We ran r²SCAN on a Ga atom (bonded to 4 O; 2.26 Å from the defect) at an O vacancy holding two H (charge +2; as one H on metal and a hydroxyl; the missing O was bonded to 2 In and 2 Zn; nearest metals In at 2.1 Å, In at 2.1 Å, Zn at 2.2 Å, Zn at 2.5 Å and Ga at 3.4 Å) in non-crystalline InGaZnO₄ formed by cooling at 3 kelvin per picosecond (remark: such values missed their lab check; a learned potential made the glass) and found that its gallium-71 quadrupolar coupling C_Q is 21.3 MHz and its electric field gradient asymmetry parameter is 0.66. When the bond-breaking step HCOOH* → HCOO* + H* on iodine-precovered molybdenum (110), 5.3 I nm⁻² (1.12 nm² cell) is calculated with harmonic transition-state theory on rev-vdW-DF2 (remark: this method missed its lab check on clean surfaces' barriers; the layer rearranges into a higher form than its reference, and a lower one may exist; any barrier to entering the layer is left out), the log10 γ (reaction probability per gas-phase collision with the surface, no blocking by the layer, 300 °C) is 0.0. We ran PBEsol ΔSCF on r2SCAN+rVV10 geometries on a surface O atom (bonded to Hf, and to Zr of the adsorbate; accepting an H bond from O; level with the adsorbate-free surface's top heavy atom) beside the adsorbed product of the step O-Zr(NMe2)3* + H2O → O-Zr(NMe2)2(OH)* + HNMe2 (earlier: Zr(NMe2)4 binds at O-H and loses NMe2 as HNMe2) on hydroxylated monoclinic HfO2(-111), with 2.3 terminal OH and 2.3 bridging OH per nm² (coverage 0.76 per nm²) (remark: its lab check passed, but had no case like this; the product may have lower forms) and found that its O 1s BE (vs. E_vac of the adsorbate-free surface, one-point calibration to experiment) is 535.04 eV and its O 1s binding energy shift relative to the substrate peak is -0.30 eV. We ran r²SCAN on cleavage through a sheet of Al on Ru sites in the (0001) plane of Ru in P63/mmc (7.9 Al per nm² or 1 per 2 primitive cells of the plane, neutral cell, cut between atomic planes 2.13 Å apart, with Al on the relaxed surface after cleaving) (remark: r2SCAN probably overstates the clean faces' magnetism) and found that its net Bader charge of aluminum is 1.42 e, its d_min(Al-Ru) is 2.655 Å and its vertical position of Al with respect to the outermost host atom (positive outward) is 0.02 Å. We ran HISS on an N dangling bond (backed by two Si and one Ga) with Se in place of the N near the interface of Si3N4 on the polar faces of Al0.25Ga0.75N (1.3 Å into the amorphous Si3N4 from interface 1, the metal face, (0001), of Al0.25Ga0.75N against Si3N4) (remark: one site in one model; shallow levels aren't counted; the defect moves or rebonds away from this site) and found that its equilibrium charge state with EF = E_VBM of Al₀.₂₅Ga₀.₇₅N is 2 e and its favored charge state under n-type-limit conditions, EF = EC of Al₀.₂₅Ga₀.₇₅N is 0.00 e. When an O atom (bonded to 1 In, 1 Ga and 1 Zn; 2.88 Å from the defect) at interstitial H (charge +1; as a hydroxyl; nearest metals Ga at 2.5 Å, In at 2.7 Å, Zn at 2.8 Å, Ga at 3.1 Å and In at 3.1 Å) in In-Ga-Zn oxide (amorphous, 3:2:1 metal atomic ratio) is calculated with HSE06 on r2SCAN geometries (remark: such values missed their lab check; a learned potential made the glass; includes a lasting rearrangement of the glass), the ¹⁷O quadrupolar coupling constant C_Q is 4.67 MHz. We ran r2SCAN+rVV10 on the band of the Si-O stretch of OH bonded to Si and Zn (one mode per cell) at the reacting site after the step Zn-O-H* + Hf(NMe2)4 → Zn-O-Hf(NMe2)3* + HNMe2 (earlier: ZnMe2 binds at O-H and loses Me as CH4, then H2O replaces the grafted group's Me with OH, releasing CH4) on α-cristobalite SiO₂(101) surface with 4.9 single silanol groups per nm² (1.6 nm² cell) (remark: the product may have lower forms) and found that its average bond length for the stretching mode is 1.665 Å and its k∥ (Cartesian, interatomic, along the bond) is 20.7 eV/Å². We ran RPBE on r2SCAN geometries on Rh dissolved in titanium monosilicide (TiSi) in Pnma (rich limits set by the pure elements or spontaneous vacancies, ignoring other compounds) (remark: not checked against measurements) and found that its equilibrium activation energy for diffusion by the interstitial mechanism, relative to its most stable site (Ti-rich limit) is 4.45 eV and its equilibrium activation energy for diffusion by the interstitial mechanism, relative to its most stable site (Si-rich limit) is 4.05 eV.